## gaseous Os2(C5H4Me)2(CO)4, from the P21/c crystal, 2 f.u. per primitive cell, hypothetical, assumed isostructural with the Ru analogue
rev-vdW-DF2 results
dipole moment: 0.03 D
lowest harmonic wavenumber: 21 cm-1
mean Os-C bond length: 2.184 Å
mean bridged Os-Os distance: 2.762 Å

## gaseous Al(N(CH3)2)2(C2H5)
ωB97X-D3(BJ) results
dipole moment: 0.22 D

## gaseous Ta(OH)4F
ωB97X-D3(BJ) results
dipole moment: 0.06 D

## gaseous PtH(SiHCl2)(CH3)2(CO)2
ωB97X-D3(BJ) results
dipole moment: 3.88 D

## gaseous V(vinyl)4, name: tetravinylvanadium
ωB97M-V without VV10//ωB97X-D3(BJ) results
dipole moment: 0.00 D

## gaseous IrOCp
ωB97X-D3(BJ) results
dipole moment: 5.44 D

## gaseous Ni(NH2)Cl
ωB97X-D3(BJ) results
dipole moment: 4.16 D

## gaseous Sc(CH3NC(CH2)NCH3)(Me-amd)2, Me-amd: N,N'-dimethylacetamidinate
ωB97X-D3(BJ) results
dipole moment: 0.16 D

## gaseous TaH3(CH3O)Cp
ωB97X-D3(BJ) results
dipole moment: 3.37 D

## gaseous CuC2F3O2, the monomer of Cu4(O2CCF3)4, from the crystalline phase in P21/c with Z_prim = 4, one ordered configuration of the disordered structure
rev-vdW-DF2 results
dipole moment: 4.63 D

## gaseous SiCl(CH3)2(SCH3)
ωB97X-D3(BJ) results
dipole moment: 1.81 D